Simulation summary

Ni (Fm-3m) / revPBE / magnetic moment per atom: 0.60 Bohr magnetons per atom; vs observed: saturation moment per atom 0.62 μB (0 K)
rhombohedral ordered In0.5GaAl0.5O3 (R3, #146) / DFT-PBE / electron effective mass: 0.24 m_e
Nb2AlC (P63/mmc), on the lattice of Zr2AlC / r²SCAN+rVV10 / density of electronic states g(E) within roughly 0.2 eV on either side of the Fermi level: 0.475 states/eV per atom
MgCoGeO4 (Imma), +1% biaxial strain in the (010) plane, other dimensions held / DFT-HSE06 / calculated band gap: 3.23 eV